Simulation summary

[r²SCAN+rVV10] In₇Te (Fm-3m, No. 225): E_form = -0.02 eV/atom
[DFT-r2SCAN] ordered Mg₀.₅Zn₀.₅S (Pna2₁, No. 33): E_form = -1.31 eV/atom
[DFT-r2SCAN] Li₃MoO₄ (Pmmn, No. 59): E_form = -2.25 eV/atom
[r²SCAN+rVV10] HAsO3 (P-1): E_form = -1.19 eV/atom
[DFT-HSE06] Er2OS2 (P21/c): E_form = -2.86 eV/atom
[DFT-r2SCAN] YCo₉Si₄ (I4/mcm, No. 140): E_form = -0.40 eV/atom
[r²SCAN+rVV10] Ra₂IrO₅ (Pnma, No. 62): E_form = -2.05 eV/atom
[DFT-r2SCAN] Li₃Ca₂Ni₃N₃ (Pmmm, No. 47): E_form = -0.51 eV/atom